Calculated properties

compound, case, theory, remark, "infrared intensity (per cell, field normal to the surface) [km/mol]"
Si(110) surface with all other sites capped by H, "band of the bend of SiH bonded to Ge and two Si (2 modes per cell) at the reacting site after the step SiH2Cl2(g) → SiH2Cl* + Cl* (at two bonded surface atoms (bare Ge and bare Ge)), simulation cell of 1.3 nm²", rev-vdW-DF2, not checked against measurements; the product may have lower forms, 0.4
α-cristobalite SiO2(101) at a coverage of 4.9 NH2 nm⁻², "band of the antisymmetric deformation of CH3 bonded to N (mixed with the antisymmetric deformation of CH3 bonded to C; 6 modes per cell) at the reacting site after the step N-H* + Hf(NEtMe)4 → N-Hf(NEtMe)3* + HNEtMe, simulation cell of 1.6 nm²", r2SCAN+rVV10, not checked against measurements; one of several forms of this termination; the product may have lower forms, 6.7